[DFT-r2SCAN] SrZrN2 (I-42d), at a pressure of 4.5 GPa: V/N = 17 Å³ per atom
[mTASK] CsNbI5Cl (P1) (remark: doubtful): electron effective mass m* = 1.51 mₑ
[PET-OMAD-S (machine-learned potential)] CoIn2 (P6222), at a pressure of 7.5 GPa: enthalpy difference with respect to the Fddd structure = 5.990 meV/atom
[DFT-PBEsol] ordered Ga0.5Al0.5As (P-4m2), under +3.6% shear between [100] and [001]: electron effective mass m* = 0.07 mₑ